Computed values

GGA-PBEsol run on Ti2WMoC4 (C2/m) (remark: without LO-TO splitting) finished: top zone-centre optical mode = 726 1/cm
PET-OMat-S (machine-learned potential) run on MoPAs (C2/m) (remark: without LO-TO splitting) finished: top zone-centre optical mode = 403 1/cm
GGA-PBEsol run on MnFe2Ge (F-43m) (remark: without LO-TO splitting) finished: top zone-centre optical mode = 269 1/cm
GGA-PBEsol run on Sc4RhCu2Ga (R-3m) (remark: without LO-TO splitting) finished: top zone-centre optical mode = 249 1/cm
PET-MAD-S 1.6 (machine-learned potential) run on ScPtAgIn (F-43m) (remark: without LO-TO splitting) finished: top zone-centre optical mode = 200 1/cm
MACE-MPA-0 (machine-learned potential) run on RbPtO6I (P312) (remark: without LO-TO splitting) finished: top zone-centre optical mode = 589 1/cm
PET-OMat-S (machine-learned potential) run on IrCo3Ni2 (P3m1) (remark: without LO-TO splitting) finished: top zone-centre optical mode = 290 1/cm
GGA-PBEsol run on BaYNO (Pca21) (remark: without LO-TO splitting) finished: top zone-centre optical mode = 574 1/cm